{"formula": "diamond cubic Si", "sg": "Fd-3m", "case": "interstitial C next to interstitial C, charge -1, C2h symmetry, atom: the defect's C with the longer distance to its nearest Si, with 3 Si as neighbours", "xc": "DFT-r2SCAN", "on-site IFC along the stiffest principal axis (rest of the lattice fixed) [eV/Å²]": 45.1, "self-force constant along the middle principal axis with the rest of the lattice frozen [eV/Å²]": 16.6, "self-force constant along the softest principal axis with the rest of the lattice frozen [eV/Å²]": 3.91}
{"formula": "β-Si3N4", "sg": "P63/m", "case": "B on Si's site next to interstitial H, charge 0, C1 symmetry, atom: the defect's H, with 1 N as neighbours", "xc": "DFT-r2SCAN", "on-site IFC along the stiffest principal axis (rest of the lattice fixed) [eV/Å²]": 43.2, "self-force constant along the middle principal axis with the rest of the lattice frozen [eV/Å²]": 4.82, "self-force constant along the softest principal axis with the rest of the lattice frozen [eV/Å²]": 1.00, "decrease in harmonic zero-point energy on replacing hydrogen with deuterium [meV]": 88}